According to r²SCAN, Sr2UPuN4 (P2/m, monoclinic) has a minimum uranium–nitrogen bond distance d_min of 2.25 Å, a minimum plutonium–nitrogen bond distance d_min of 2.44 Å and a minimum strontium–nitrogen bond distance d_min of 2.67 Å.
At the r²SCAN level, Y8P3Se4S (R-3m, rhombohedral) shows a minimum yttrium–phosphorus bond distance d_min of 2.76 Å, a minimum yttrium–sulfur bond distance d_min of 2.79 Å and a minimum yttrium–selenium bond distance d_min of 2.92 Å.
At the r²SCAN level, LaMg4Cu2 (Cmmm, orthorhombic) shows a distance between nearest copper atoms of 2.44 Å, a minimum magnesium–copper bond distance d_min of 2.73 Å and a minimum lanthanum–copper bond distance d_min of 3.26 Å.
According to r²SCAN, V2MnRu5 (I4/mmm, tetragonal) has a minimum manganese–ruthenium bond distance d_min of 2.65 Å, a distance between nearest ruthenium atoms of 2.65 Å and a minimum vanadium–ruthenium bond distance d_min of 2.65 Å.
According to r²SCAN, Cu5Au (Cmmm) has a distance between nearest copper atoms of 2.51 Å and a minimum copper–gold bond distance d_min of 2.61 Å.
At the r²SCAN level, RhPt2Ge4 (R-3m, rhombohedral) shows a minimum platinum–germanium bond distance d_min of 2.47 Å and a minimum rhodium–germanium bond distance d_min of 2.56 Å.
According to r²SCAN, C1b MnAuSb has a minimum gold–antimony bond distance d_min of 2.78 Å and a minimum manganese–gold bond distance d_min of 2.78 Å.
According to r2SCAN+U, Na5CeO4 (C2/m) has a minimum cerium–oxygen bond distance d_min of 2.18 Å and a minimum sodium–oxygen bond distance d_min of 2.31 Å.
At the r2SCAN+rVV10 level, Fr2AgAlI6 (Fm-3m, cubic) shows a minimum aluminum–iodine bond distance d_min of 2.78 Å, a minimum silver–iodine bond distance d_min of 3.01 Å and a minimum francium–iodine bond distance d_min of 4.10 Å.
According to r2SCAN+rVV10, Rb4OCl (C2/c, monoclinic) has a minimum rubidium–oxygen bond distance d_min of 2.71 Å and a minimum rubidium–chlorine bond distance d_min of 3.22 Å.
According to r2SCAN+U, melilite-type Ba2MnGe2O7 has a minimum germanium–oxygen bond distance d_min of 1.73 Å, a minimum manganese–oxygen bond distance d_min of 2.05 Å and a minimum barium–oxygen bond distance d_min of 2.71 Å.
According to r²SCAN, Zr4FeNiAs2 (Pm, monoclinic) has a minimum nickel–arsenic bond distance d_min of 2.41 Å, a minimum iron–arsenic bond distance d_min of 2.48 Å, a minimum zirconium–iron bond distance d_min of 2.67 Å and a minimum zirconium–nickel bond distance d_min of 2.69 Å.
According to r2SCAN+rVV10, C3H4N6O (P21/c, monoclinic) has a minimum carbon–hydrogen bond distance d_min of 1.09 Å, a minimum oxygen–nitrogen bond distance d_min of 1.23 Å, a distance between nearest nitrogen atoms of 1.30 Å and a minimum carbon–nitrogen bond distance d_min of 1.31 Å.
At the r2SCAN+rVV10 level, Y6IrTe5 (C2/m, monoclinic) shows a minimum yttrium–iridium bond distance d_min of 2.72 Å and a minimum yttrium–tellurium bond distance d_min of 3.10 Å.
At the r²SCAN level, Hf3FeZn2 (Cmmm) shows a minimum hafnium–iron bond distance d_min of 2.74 Å and a minimum hafnium–zinc bond distance d_min of 2.79 Å.
According to r2SCAN+U, NiV(BO3)2 (P-1, triclinic) has a minimum boron–oxygen bond distance d_min of 1.37 Å, a minimum vanadium–oxygen bond distance d_min of 1.93 Å and a minimum nickel–oxygen bond distance d_min of 2.07 Å.
According to r2SCAN+U, NaCuF3 (P21/c) has a minimum copper–fluorine bond distance d_min of 1.87 Å and a minimum sodium–fluorine bond distance d_min of 2.25 Å.
According to r2SCAN+U, Rb2TlNpCl6 (P21/c, monoclinic) has a minimum neptunium–chlorine bond distance d_min of 2.75 Å, a minimum thallium–chlorine bond distance d_min of 3.15 Å and a minimum rubidium–chlorine bond distance d_min of 3.28 Å.
At the r²SCAN level, CaAg2In2 (C2/m, monoclinic) shows a minimum silver–indium bond distance d_min of 2.77 Å and a minimum calcium–silver bond distance d_min of 3.19 Å.
At the r²SCAN level, Y2CrPt9 (P4/mmm) shows a minimum chromium–platinum bond distance d_min of 2.74 Å, a distance between nearest platinum atoms of 2.74 Å and a minimum yttrium–platinum bond distance d_min of 2.86 Å.
At the r²SCAN level, Mg2Pt9Zn (P4/mmm, tetragonal) shows a distance between nearest platinum atoms of 2.75 Å, a minimum platinum–zinc bond distance d_min of 2.75 Å and a minimum magnesium–platinum bond distance d_min of 2.77 Å.
At the r²SCAN level, Mg3Rh5Si6 (Pmmn, orthorhombic) shows a minimum rhodium–silicon bond distance d_min of 2.37 Å, a minimum magnesium–silicon bond distance d_min of 2.67 Å and a minimum magnesium–rhodium bond distance d_min of 2.70 Å.
At the r²SCAN level, Sc11Si10 (I4/mmm) shows a distance between nearest silicon atoms of 2.39 Å and a minimum scandium–silicon bond distance d_min of 2.62 Å.
According to r²SCAN, ZrTaNb (Imma, orthorhombic) has a distance between nearest niobium atoms of 2.69 Å, a minimum tantalum–niobium bond distance d_min of 2.78 Å and a minimum zirconium–tantalum bond distance d_min of 3.20 Å.
According to r²SCAN, La5Ni6In11 (Cmmm, orthorhombic) has a distance between nearest nickel atoms of 2.45 Å, a minimum nickel–indium bond distance d_min of 2.60 Å and a minimum lanthanum–nickel bond distance d_min of 2.85 Å.
At the r²SCAN level, YScNi2Ga2 (P-3m1, trigonal) shows a minimum nickel–gallium bond distance d_min of 2.44 Å, a minimum scandium–nickel bond distance d_min of 2.79 Å and a minimum yttrium–gallium bond distance d_min of 3.09 Å.
According to r2SCAN+U, Y2UPuO8 (Pmmm, orthorhombic) has a minimum uranium–oxygen bond distance d_min of 2.16 Å, a minimum plutonium–oxygen bond distance d_min of 2.31 Å and a minimum yttrium–oxygen bond distance d_min of 2.31 Å.
At the r2SCAN+rVV10 level, KVS2 (C2/c, monoclinic) shows a minimum vanadium–sulfur bond distance d_min of 2.23 Å and a minimum potassium–sulfur bond distance d_min of 3.34 Å.
At the r2SCAN+rVV10 level, P2Se (C2/m, monoclinic) shows a distance between nearest phosphorus atoms of 2.25 Å and a minimum phosphorus–selenium bond distance d_min of 2.30 Å.
At the r2SCAN+rVV10 level, RbAg2AsSe4 (I222) shows a minimum arsenic–selenium bond distance d_min of 2.34 Å, a minimum silver–selenium bond distance d_min of 2.56 Å and a minimum rubidium–selenium bond distance d_min of 3.41 Å.
At the r²SCAN level, Fe4SnSb12 (Im-3, cubic) shows a minimum iron–antimony bond distance d_min of 2.59 Å and a minimum tin–antimony bond distance d_min of 3.43 Å.
At the r²SCAN level, Ti4Ni15Al (P4/mmm, tetragonal) shows a minimum nickel–aluminum bond distance d_min of 2.49 Å, a distance between nearest nickel atoms of 2.49 Å and a minimum titanium–nickel bond distance d_min of 2.49 Å.